Hf2V3Co [R-3m], at a pressure of 10 GPa / r2SCAN / a: 4.998 angstrom / unit cell dimension c: 12.18 angstrom / density: 10.75 g/cm³ / mean distance to the closest neighbouring atom: 2.630 angstrom / shortest Hf–neighbor distance in the first coordination shell: 2.910 angstrom / maximum distance from Hf to its first-shell neighbors: 3.064 angstrom
Cu5Al2 [I4/mmm], at a pressure of 2.5 GPa / r2SCAN / a: 2.968 angstrom / unit cell dimension c: 19.09 angstrom / density: 7.340 g/cm³ / mean distance to the closest neighbouring atom: 2.496 angstrom
Ti3Sn [Pmmn], -1% [001] uniaxial strain / r2SCAN / a: 4.770 angstrom / lattice parameter b: 5.724 angstrom / unit cell dimension c: 5.212 angstrom / density: 6.121 g/cm³ / mean distance to the closest neighbouring atom: 2.845 angstrom / shortest Sn–neighbor distance in the first coordination shell: 2.863 angstrom; vs measured: unstrained Ti3Sn (P63/mmc): density 6 g/cm³
In5AlAs4Sb2 [P3m1] / r2SCAN / a: 4.373 angstrom / unit cell dimension c: 21.50 angstrom / density: 5.335 g/cm³ / mean distance to the closest neighbouring atom: 2.640 angstrom